Calculated properties

With r2SCAN, we obtain for Cd2P3I (No. 15) (absolute temperature 300 K) a cubic forces at classical thermal displacements percent of harmonic of 17, a four phonon percent of heat carrying phonons scattering of 20 and a tunnelling percent of conductivity of 4. Calculations on bismuth copper oxide (Bi2CuO4) (No. 108) (absolute temperature 600 K) with r2SCAN yield a cubic forces at classical thermal displacements percent of harmonic of 23, a four phonon percent of heat carrying phonons scattering of 10 and a tunnelling percent of conductivity of 15. Calculations on bismuth nickel oxide (Bi2NiO6) (No. 136) (absolute temperature 600 K) with r²SCAN+U yield a cubic forces at classical thermal displacements percent of harmonic of 22, a four phonon percent of heat carrying phonons scattering of 12 and a tunnelling percent of conductivity of 7. With r²SCAN+U, we obtain for lithium cobalt oxide (LiCo2O4) (No. 10) (absolute temperature 300 K) a cubic forces at classical thermal displacements percent of harmonic of 13, a four phonon percent of heat carrying phonons scattering of 18 and a tunnelling percent of conductivity of 2. With r²SCAN+U, we obtain for MnScO3 (P63cm) (at 300 K) a cubic forces at classical thermal displacements percent of harmonic of 15, a four phonon percent of heat carrying phonons scattering of 3 and a tunnelling percent of conductivity of 9. Calculations on nevskite (BiSe) (absolute temperature 300 K) with r²SCAN+rVV10 yield a cubic forces at classical thermal displacements percent of harmonic of 21, a four phonon percent of heat carrying phonons scattering of 11 and a tunnelling percent of conductivity of 10. Calculations on Ba4SiP4 (No. 218) (absolute temperature 300 K) with r²SCAN+rVV10 yield a cubic forces at classical thermal displacements percent of harmonic of 20, a four phonon percent of heat carrying phonons scattering of 5 and a tunnelling percent of conductivity of 13. With r²SCAN+rVV10, we obtain for K2PtCl4 (P4/mmm) (at 300 K) a cubic forces at classical thermal displacements percent of harmonic of 24, a four phonon percent of heat carrying phonons scattering of 13 and a tunnelling percent of conductivity of 12. Calculations on lanthanum copper tin selenide (La3CuSnSe7) (No. 173) (absolute temperature 600 K) with r²SCAN+rVV10 yield a cubic forces at classical thermal displacements percent of harmonic of 26, a four phonon percent of heat carrying phonons scattering of 9 and a tunnelling percent of conductivity of 29. With r2SCAN, we obtain for MgAg2SiS4 (No. 82) (absolute temperature 300 K) a cubic forces at classical thermal displacements percent of harmonic of 21, a four phonon percent of heat carrying phonons scattering of 34 and a tunnelling percent of conductivity of 24. Calculations on Al3O3N (No. 62) (absolute temperature 300 K) with r2SCAN yield a cubic forces at classical thermal displacements percent of harmonic of 11, a four phonon percent of heat carrying phonons scattering of 2 and a tunnelling percent of conductivity of 2. With r2SCAN, we obtain for MnCN2 (R-3m) (at 600 K) a cubic forces at classical thermal displacements percent of harmonic of 23, a four phonon percent of heat carrying phonons scattering of 32 and a tunnelling percent of conductivity of 15. Calculations on Ca2PF (Pmmn) (at 600 K) with r2SCAN yield a cubic forces at classical thermal displacements percent of harmonic of 27, a four phonon percent of heat carrying phonons scattering of 17 and a tunnelling percent of conductivity of 12. With r2SCAN, we obtain for PbB2O3F2 (No. 157) (absolute temperature 300 K) a cubic forces at classical thermal displacements percent of harmonic of 12, a four phonon percent of heat carrying phonons scattering of 15 and a tunnelling percent of conductivity of 2. With r2SCAN, we obtain for gadolinium titanium oxide (Gd2TiO5) (No. 14) (absolute temperature 300 K) a cubic forces at classical thermal displacements percent of harmonic of 15, a four phonon percent of heat carrying phonons scattering of 9 and a tunnelling percent of conductivity of 16. With r2SCAN, we obtain for SrSbO2Cl (No. 63) (absolute temperature 300 K) a cubic forces at classical thermal displacements percent of harmonic of 16, a four phonon percent of heat carrying phonons scattering of 9 and a tunnelling percent of conductivity of 4.